{"compound": "Li₅Zn₄", "space_group": "P3̄m1", "method": "AM05", "density of states within about 0.2 eV of the Fermi level [states/eV per atom]": 0.339}
{"compound": "SrZrSi₂O₇", "space_group": "C2", "method": "PBE0", "calculated smallest direct gap [eV]": 7.350}
{"compound": "Mo₂Pt₃Ni", "space_group": "P6̄m2", "method": "PBEsol", "lowest optical phonon at the zone centre (negative if imaginary) [cm⁻¹]": 56.13}
{"compound": "La3N2", "space_group": "R-3m", "system": "on the lattice of Y3N2", "method": "LDA (VWN)", "density of states within about 0.2 eV of the Fermi level [states/eV per atom]": 0.391}
{"compound": "Li₅PS", "space_group": "P4/mmm", "method": "r2SCAN", "mean electron effective mass [electron masses]": 0.51}
{"compound": "W₂IrCo", "space_group": "I4/mmm", "method": "vdW-DF-cx", "density of states within about 0.2 eV of the Fermi level [states/eV per atom]": 0.497, "mean Fermi velocity [10⁵ m/s]": 6.334}
{"compound": "NaFePb₂O₆", "space_group": "R3", "method": "r2SCAN", "lowest optical phonon at the zone centre (negative if imaginary) [cm⁻¹]": 91.48}
{"compound": "MgYAuCu", "space_group": "F-43m", "method": "PBEsol", "bulk modulus [GPa]": 87}
{"compound": "Sn₄HfS₄Se₆", "space_group": "P3m1", "method": "optB88-vdW", "calculated band gap [eV]": 0.55}
{"compound": "VSb2", "space_group": "I4/mcm", "system": "-3% biaxial strain in the (110) plane, other dimensions held", "method": "HSE06", "calculated band gap [eV]": 0.00}
{"compound": "Ti3CuAl2", "space_group": "P4/mmm", "method": "HSE12", "lowest optical phonon at the zone centre (negative if imaginary) [cm⁻¹]": 115.6}
{"compound": "CaP₂N₄", "space_group": "Cc", "method": "PBEsol", "elastic Debye temperature [K]": 659.2}